First-principles data

formula, symmetry, theory, result
hexagonal La2ScZn3, #194, r2SCAN, avg. Bader charge (La) 0.97 e; avg. Bader charge (Sc) 1.18 e; avg. Bader charge (Zn) -1.04 e
tetragonal Sc2Mg2IrIn6, #123, r2SCAN, DOS at the Fermi level 0.33 per eV per atom
MgNi, Fd-3m, r2SCAN, EFG V_zz (Mg) -1.18 ×10²¹ V/m²; asymmetry parameter η of the Mg EFG tensor 1; magnitude of C_Q(Mg) 5.67 MHz; highest zero-field quadrupole resonance frequency of the Mg nuclei 1.50 MHz
MgPt2Au8, C2/m, r2SCAN, 5d-projected electron count per Pt site in the occupied bands 9.2; mean energy of the filled platinum 5d states measured from the Fermi level -2.57 eV; 5d-projected electron count per Au site in the occupied bands 9.8; mean energy of the filled gold 5d states measured from the Fermi level -4.52 eV
TlCuHg2F8, P-1, r2SCAN, magnetic moment per atom 0.00 μ_B/atom
trigonal Cs3PbCd2F9, #164, r2SCAN, hole eff. mass (ab plane) 1.2 m_0; effective hole mass along the crystallographic c axis 1.4 m_0
Rb2Sc2SnS6, C2/m, r2SCAN+rVV10 shifted to the HSE06 gap, "n(589 nm, E ⊥ ab) 2.26; refractive index at 589 nm for light polarized along b 2.57; refractive index n_a at 589 nm 2.58"
orthorhombic FeTi6N4, #63, r2SCAN, hyperbolic spectral bandwidth Δ(ħω) 0.00 eV; mean imaginary part of the interband dielectric function from 800 to 2500 nm 37
monoclinic Ni5V2O8(OH)4, #12, r2SCAN+U, 300 K effective density of valence-band states N_V 2.4e+20 per cm³; separation of the two highest valence bands in the VBM spin channel 0.07 eV; depth of the opposite-spin valence-band top below the VBM 0.38 eV
tetragonal Y2InSi2, #127, r2SCAN, reflectivity (450 nm) 54 %; reflectivity (550 nm) 51 %; reflectivity (633 nm) 54 %; reflectivity (650 nm) 54 %
triclinic MgNiCo5O12, #1, r2SCAN+U+rVV10, m_e* at 15° from the (100) plane normal 12 m_0; effective mass of electrons at an angle of 12° to the crystallographic b axis 17 m_0
tetragonal MgV3Ru4, #123, r2SCAN, unscreened Drude plasma energy 3.53 eV; minimum Drude plasma frequency over polarization directions 1.51 eV; energy of the lowest plasmon mode 11.53 eV; fraction of incident sunlight absorbed by an opaque specimen 38 %; visible light transmittance of a 10 nm film 8 %; hyperbolic spectral bandwidth Δ(ħω) 0.00 eV